Simulation summary

compound	space group	functional	formation energy per atom [eV atom⁻¹]
NbMoWReSe$_8$	Pmm2	r2SCAN+D3(BJ)	-0.64